r2SCAN+rVV10 run on GeSi3Ti4 (P2/m, no. 10) finished: density of states within about 0.2 eV of the Fermi energy = 0.499 states/eV per atom
rev-vdW-DF2 run on HfSe3 (P2_1/m, no. 11), ε_[100] = -1%, uniaxial finished: density of states within about 0.2 eV of the Fermi energy = 0.137 states/eV per atom, E_strain = 0.882 meV atom⁻¹, σ (uniaxial, tension positive) = -1.082 GPa
hybrid DFT (HSE06) run on As3Mo2 (C2/m, no. 12), +0.8% (001) biaxial strain finished: density of states within about 0.2 eV of the Fermi energy = 0.279 states/eV per atom
DFT (r2SCAN) run on Nb2PdSe6 (C2/m, no. 12), (100) biaxial strain, ε_∥ = -1.5%, ε_⊥ = 0 finished: density of states within about 0.2 eV of the Fermi energy = 0.164 states/eV per atom
HISS run on Ti2CoSb (P21/m) finished: density of states within about 0.2 eV of the Fermi energy = 0.354 states/eV per atom
DFT (PBEsol) run on AlAu4Zn2 (I4/mmm, no. 139), +2.4% (001) biaxial strain finished: density of states within about 0.2 eV of the Fermi energy = 0.298 states/eV per atom, average in-plane stress (tensile positive) = 0.464 GPa
rSCAN run on CSiTiW (R3m, no. 160), +1.2% (0001) biaxial strain finished: density of states within about 0.2 eV of the Fermi energy = 0.652 states/eV per atom, Fermi velocity averaged over the Fermi surface = 3.707 10⁵ m/s
WC run on Ag (R-3m, no. 166) finished: density of states within about 0.2 eV of the Fermi energy = 0.277 states/eV per atom, Fermi velocity averaged over the Fermi surface = 13.33 10⁵ m/s
AM05 run on V3Zn (Pm-3m, no. 221) finished: density of states within about 0.2 eV of the Fermi energy = 1.554 states/eV per atom, Fermi velocity averaged over the Fermi surface = 2.435 10⁵ m/s, spin polarization near the Fermi level = -2.22 %, highest spin magnetic moment among all atomic sites = 0.106 Bohr magnetons
DFT (r2SCAN) run on Pt5Zn3 (Cmmm, no. 65), ε_[001] = -2%, uniaxial finished: density of states within about 0.2 eV of the Fermi energy = 0.527 states/eV per atom, E_strain = 2.358 meV atom⁻¹, σ (uniaxial, tension positive) = -2.537 GPa
DFT (r2SCAN) run on Nb5Pb (Cmmm), +0.5% biaxial strain in the (010) plane finished: density of states within about 0.2 eV of the Fermi energy = 0.793 states/eV per atom, E_strain = 0.757 meV atom⁻¹, average in-plane stress (tensile positive) = 1.179 GPa
DFT (PBEsol) run on OPb2S (Pmma, no. 51) finished: density of states within about 0.2 eV of the Fermi energy = 0.060 states/eV per atom
HISS run on Al3Rh4Sc (R-3m, no. 166) finished: density of states within about 0.2 eV of the Fermi energy = 0.154 states/eV per atom
hybrid DFT (HSE06) run on Ga5N4Sb (R3m, no. 160) finished: density of states within about 0.2 eV of the Fermi energy = 0.092 states/eV per atom
DFT (r2SCAN) run on Mo4Ru3 (I4/mmm, no. 139), constrained to the W3Mo4 lattice finished: density of states within about 0.2 eV of the Fermi energy = 1.151 states/eV per atom, polycrystalline shear modulus in the Voigt-Reuss-Hill approximation = 57.78 GPa, E_Hill = 158.3 GPa, elastic tensor component C11 = 275.6 GPa, elastic tensor component C12 = 223.1 GPa, elastic tensor component C13 = 159.6 GPa
vdW-DF3-opt2 run on AuHg4 (I4/mmm), on the lattice of AuAg4 finished: density of states within about 0.2 eV of the Fermi energy = 0.331 states/eV per atom